When CdZnSeS (R3m, #160) is calculated with r²SCAN, the E_form is -0.79 eV/atom.
We ran r²SCAN on PtCuGa4 (P4/mmm, #123) and found that its E_form is -0.37 eV/atom.
We ran r²SCAN on TaNb3Ga2C2 (P3m1, #156) and found that its E_form is -0.60 eV/atom.
We ran HSE06+D3 on Ag2CdSiTe3S (P1) and found that its E_form is -0.26 eV/atom.
We ran r²SCAN+U on Mg3FeGe2O8 (Pmc2_1, #26) and found that its E_form is -2.40 eV/atom.
We ran r²SCAN on Nd2MgO4 (Pnma, #62) and found that its E_form is -3.20 eV/atom.
When C2Cl4F2 (C2/m, #12) is calculated with r²SCAN+D4, the E_form is -0.77 eV/atom.
When Ag2CrO2 (P-3m1, #164) is calculated with HSE06, the E_form is -1.22 eV/atom.
We ran HSE06 on Sr2Hf3O8 (C2/m, #12) and found that its E_form is -3.44 eV/atom.
We ran r²SCAN+D4 on tetradymite-type Bi2Te2Se (R-3m, #166) and found that its E_form is -0.35 eV/atom. In the lab, it shows a formation enthalpy of -0.232 eV/atom.
We ran r²SCAN on La2BC (C2/m) and found that its E_form is -0.41 eV/atom.
We ran r²SCAN on Ag4HfTe4 (I-42m, #121) and found that its E_form is -0.37 eV/atom.
We ran optB86b-vdW on Pt4Ag (R-3m, #166) and found that its E_form is 0.00 eV/atom.
We ran HSE06+D3 on GaSb3Te6 (R3m, #160) and found that its E_form is -0.15 eV/atom.
When CaNiBN (P4/nmm, #129) is calculated with r²SCAN, the E_form is -0.98 eV/atom.
When CsCl-type TiZn is calculated with r²SCAN, the E_form is -0.23 eV/atom.